{"compound": "cubic Cu (copper)", "space_group": "Fm-3m", "system": "lead impurity atom on the (111) facet, Pb adsorbed against a close-packed step (type B, triangular microfacet), adatom spacing 7.6 Å along the step, unreconstructed vicinal (332) with 11.7 Å terraces", "method": "PBEsol", "vertical distance above the unrelaxed step edge [Å]": 0.23, "lateral offset from the unrelaxed step edge toward the lower terrace [Å]": 2.35, "closest Pb-Cu contact [Å]": 2.72}
{"compound": "Mo", "space_group": "Im-3m", "system": "adsorbed atomic B on the (110) surface, unreconstructed, with the step along [1-11], on the vicinal (5 4 -1) surface with terraces 11.5 Å wide, one B per 8.1 Å of step, with B at the step, bonded to 2 Mo of the step's foot, 1 Mo of the terrace and 1 Mo of the step's edge", "method": "PBEsol", "vertical distance above the unrelaxed step edge [Å]": -0.75, "lateral offset from the unrelaxed step edge toward the lower terrace [Å]": 2.17, "closest B-Mo contact [Å]": 2.14}